Relaxed structures from a DFT study of one impact of a neutral 15 eV Ar atom on initially bare W(110), after adding 14.2 F per nm²; incident along the normal, aimed at a point 0.1 Å from the highest atom, on a line that passes 0.08 Å from F 1.6 Å above the top and 1.37 Å from W at the top

They can include metastable forms, forms that only their symmetry keeps from distorting, and reference structures, such as a clean host or a free molecule. Many lattices were held, and may come from another functional. Learned potentials proposed many of the starting structures, and made any amorphous part.

A slab after an impact (26 F and 130 W atoms), relaxed in r2SCAN with the first 26 atoms held:
156
Lattice="-2.8595 13.4799 0 -11.9147 -8.0879 0 0 0 24.6" pbc="T T F"
W -10.008 -4.718 2
W -12.391 -3.37 2
W -7.149 -3.37 2
W -9.532 -2.022 2
W -4.289 -2.022 2
W -11.915 -0.674 2
W -6.672 -0.674 2
W -1.43 -0.674 2
W -9.055 0.674 2
W -3.813 0.674 2
W -11.438 2.022 2
W -6.196 2.022 2
W -0.953 2.022 2
W -13.821 3.37 2
W -8.578 3.37 2
W -3.336 3.37 2
W -10.962 4.718 2
W -5.719 4.718 2
W -13.344 6.066 2
W -8.102 6.066 2
W -2.86 6.066 2
W -10.485 7.414 2
W -5.243 7.414 2
W -7.625 8.762 2
W -2.383 8.762 2
W -4.766 10.11 2
W -8.578 -4.04 4.145
W -13.343 -1.345 4.145
W -8.101 -1.345 4.146
W -2.858 -1.345 4.144
W -12.866 1.35 4.145
W -7.624 1.351 4.146
W -2.382 1.352 4.145
W -12.389 4.047 4.145
W -7.148 4.046 4.146
W -1.904 4.047 4.145
W -11.913 6.743 4.144
W -6.671 6.742 4.144
W -6.195 9.439 4.144
W -11.437 -5.395 4.152
W -10.96 -2.7 4.152
W -5.719 -2.7 4.15
W -10.484 -0.004 4.152
W -5.242 -0.003 4.151
W -10.008 2.692 4.153
W -4.766 2.692 4.152
W -9.531 5.388 4.152
W -4.289 5.388 4.152
W -9.055 8.084 4.151
W -3.813 8.084 4.151
W -3.335 10.78 4.151
W -2.859 13.477 4.151
W -9.998 -4.727 6.4
W -12.394 -3.364 6.388
W -7.153 -3.363 6.387
W -9.522 -2.031 6.402
W -4.28 -2.031 6.395
W -11.916 -0.668 6.387
W -6.677 -0.667 6.387
W -1.433 -0.666 6.386
W -9.045 0.665 6.403
W -3.803 0.665 6.398
W -11.44 2.029 6.388
W -6.2 2.029 6.388
W -0.956 2.029 6.388
W -13.811 3.36 6.397
W -8.569 3.36 6.402
W -3.326 3.36 6.4
W -10.965 4.725 6.388
W -5.723 4.724 6.387
W -13.335 6.057 6.399
W -8.092 6.055 6.399
W -2.85 6.056 6.399
W -10.489 7.42 6.386
W -5.245 7.42 6.385
W -7.615 8.751 6.396
W -2.373 8.752 6.399
W -4.768 10.116 6.385
W -11.456 -5.392 8.599
W -10.978 -2.696 8.603
W -5.738 -2.695 8.593
W -10.501 -0.001 8.606
W -5.261 0.004 8.596
W -0.017 0.001 8.599
W -10.027 2.695 8.605
W -4.783 2.696 8.601
W -9.55 5.392 8.604
W -4.307 5.391 8.602
W -9.073 8.086 8.595
W -3.829 8.087 8.601
W -3.353 10.785 8.598
W -8.563 -4.073 8.679
W -13.328 -1.381 8.671
W -8.088 -1.377 8.681
W -2.844 -1.374 8.669
W -12.852 1.316 8.671
W -7.611 1.317 8.678
W -2.367 1.319 8.675
W -12.376 4.015 8.671
W -7.135 4.012 8.676
W -1.891 4.013 8.674
W -11.899 6.712 8.675
W -6.656 6.707 8.671
W -6.178 9.406 8.665
W -10.043 -4.685 10.739
W -9.568 -1.992 10.745
W -4.323 -1.979 10.716
W -9.091 0.703 10.743
W -3.849 0.709 10.738
W -13.855 3.398 10.728
W -8.614 3.399 10.738
W -3.369 3.402 10.735
W -13.378 6.1 10.73
W -8.134 6.094 10.734
W -2.893 6.091 10.734
W -7.664 8.784 10.716
W -2.412 8.791 10.726
W -12.261 -3.476 10.948
W -7.006 -3.467 10.945
W -11.794 -0.78 10.95
W -6.536 -0.77 10.945
W -0.821 1.922 10.947
W -4.634 10.014 10.942
W -1.294 -0.774 10.953
W -11.314 1.917 10.952
W -6.064 1.917 10.95
W -10.835 4.619 10.951
W -5.594 4.614 10.951
W -10.351 7.318 10.953
W -5.109 7.306 10.951
F -9.621 -6.087 12.22
F -9.189 -3.396 12.241
F -8.734 -0.699 12.248
F -3.447 -0.703 12.227
F -13.428 2.004 12.217
F -8.228 2.005 12.239
F -2.967 1.998 12.228
F -12.934 4.698 12.207
F -7.735 4.698 12.231
F -2.511 4.695 12.24
F -7.24 7.405 12.218
F -1.986 7.394 12.213
F -6.705 10.081 12.151
F -12.438 -4.879 12.534
F -7.179 -4.867 12.535
F -11.969 -2.196 12.535
F -6.728 -2.172 12.53
F -11.467 0.498 12.535
F -6.26 0.509 12.537
F -1.012 0.511 12.535
F -10.986 3.198 12.535
F -5.765 3.203 12.536
F -10.523 5.9 12.537
F -5.295 5.893 12.537
F -4.788 8.588 12.531
F -4.326 11.295 12.533
